Simulation summary

Task: estimate the optPBE-vdW result for monoclinic Ga8Si3GeO4 (C2).
Answer: D(E) averaged from about 0.4 eV below to about 0.4 eV above E_F 0.115 states/eV per atom

Task: estimate the DFT (r2SCAN) result for monoclinic Y2Ni6AlTl3 (C2/m) (+1% biaxial strain in the (100) plane).
Answer: D(E) averaged from about 0.4 eV below to about 0.4 eV above E_F 0.825 states/eV per atom, E_strained − E_unstrained 1.127 meV atom⁻¹ and direction-averaged in-plane stress σ_ip (positive for tension) 1.105 GPa